When H2 Pd1 Rb2 (I4/mmm) is calculated with HSE06, the magnetic moment is 0.00 μ_B/atom.

We ran PBEsol on Cd1 Na2 Se2 (Ibam) and found that its magnetic moment is 0.00 μ_B/atom.

We ran r²SCAN on Mn2 N2 Rb1 (I4/mmm) and found that its magnetic moment is 0.00 μ_B/atom.

When Ag1 Br6 Rb2 Ru1 (P$\bar{3}$m1) is calculated with r²SCAN, the magnetic moment is 0.00 μ_B/atom.

We ran r2SCANh on scheelite-type CsReO$_4$ and found that its magnetic moment is 0.00 μ_B/atom.

We ran r2SCAN+rVV10 on Ac2Te2ClF (P4/nmm) and found that its magnetic moment is 0.00 μ_B/atom.

We ran PBE on Ta2CN2 (Cmcm) and found that its magnetic moment is 0.00 μ_B/atom.

We ran r2SCAN+U on F6 Fe1 Pd1 (P$\bar{1}$) and found that its magnetic moment is 0.50 μ_B/atom.